First-principles data

With PBEsol, we obtain for the (1 0 0) surface of HfSnO4 in No. 65 (13.6 Å thick) a mean nearest-neighbor separation of 2.025 angstrom, a film thickness t from the outermost nuclear positions of 12.97 angstrom and a closest atom–atom distance of 1.966 angstrom.
Calculations on the (1 0 0) surface of TiSe in No. 62 (6.4 Å thick) with PBEsol yield an E_surf of 1.37 J/m².